Simulation summary

At the r2SCAN level, LiIrSe₂ (P3̄m1, No. 164) (remark: doubtful) shows a conduction-band effective mass of 0.35 m₀.
According to v2-sregTM, SnHfSi2O8 (C2/m) has a conduction-band effective mass of 0.42 m₀.
According to r2SCAN, Cu₂SiTe₃ (Cmc2₁, No. 36) has a conduction-band effective mass of 0.37 m₀.
According to LDA, Rb4H2O2BrCl (Pm) has a conduction-band effective mass of 0.38 m₀.
According to r2SCAN, Fr₂CsCuF₆ (Fm3̄m, No. 225) (remark: doubtful) has a conduction-band effective mass of 2.05 m₀.
At the PBEsol level, CsLiMgS₂ (C2/m, No. 12) shows a conduction-band effective mass of 0.33 m₀.
According to r2SCAN, Ga₂AlP₂As (I4̄m2, No. 119) (remark: doubtful: two programs disagree under PBEsol) has a conduction-band effective mass of 0.36 m₀.
According to LAK, Ca₂TiPtO₆ (I4/m, No. 87) (remark: doubtful) has a conduction-band effective mass of 0.43 m₀.
According to r2SCAN+D3(BJ)+SOC, AgAlSTe (Cc, No. 9) has a conduction-band effective mass of 0.18 m₀.
At the r2SCAN level, Li2AuH5 (I4mm) shows a conduction-band effective mass of 0.38 m₀.
At the r2SCAN+D3(BJ)-ATM level, Na₃AgBr₃I (Cm, No. 8) shows a conduction-band effective mass of 0.38 m₀.
According to TASK, ZnIn₂S₂Se₂ (C2, No. 5) has a conduction-band effective mass of 0.25 m₀.